PBE+D3(BJ) gives a sheet of WS2 a theoretical smallest direct gap of 1.926 eV.

GGA-PBEsol predicts that orthorhombic W₂VCrN₄ in Pmm2 (2/2 SL) has a theoretical band gap of 0.00 eV.

PBE+D2 predicts that AlInMnNi in P4mm (1 + 1 superlattice) (remark: doubtful: it includes the strain energy of another functional's geometry) has an energy of formation of -0.12 eV/atom.

revTPSS gives tetragonal Fe₄Co in I4/m a net moment of 2.34 μB/atom.

PBE+D3(BJ) predicts that a sheet of WSSe (two layers, parallel, S over a hollow) (remark: doubtful) has an electron affinity of 3.28 eV.

r²SCAN predicts that Ta2CN in P-62m (2 + 2 superlattice) has a density of states within about 0.4 eV of the Fermi level of 0.276 states/eV per atom.

GGA-PBEsol gives Ir4Pd3Au3 in Pmmm (1 + 1 superlattice) an energy of formation of 0.29 eV/atom.

revPBE predicts that tetragonal Ta₄MoWCo₂ in P4/mmm (1/1 SL) has a net moment of 0.25 μB/atom.